Computed values

Within PBEsol, the point defect Zn<sub>i</sub><sup>×</sup> in HgZn<sub>5</sub>Te<sub>6</sub> [No. 115] (supercell size: 24 atoms) is found to have a computed gap between filled and empty levels of 0.000 eV.
The point defect V<sub>In</sub><sup>×</sup> (site 3 of 3) in InAlP<sub>2</sub> [No. 25] (supercell size: 24 atoms) was studied in HSE06, where its computed gap between filled and empty levels equals 0.000 eV.
Pt substituting for Pb in rock-salt PbSe [Fm-3m] (6.25% Pt) was studied in DD-RSH-CAM (remark: doubtful: the moment doesn't fit the electron count, so bands are partly filled on this k-mesh), where its computed gap between filled and empty levels equals 0.000 eV, its net spin moment of the cell equals 1 μB and its largest spin moment on one atom equals 0.368 μB.
Within HSE06, the point defect Sb<sub>Si</sub> in BaUSi<sub>2</sub>O<sub>8</sub> [No. 63] (site fraction 1/4) is found to have a computed gap between filled and empty levels of 1.765 eV, a net spin moment of the cell of 1 μB and a largest spin moment on one atom of 0.337 μB.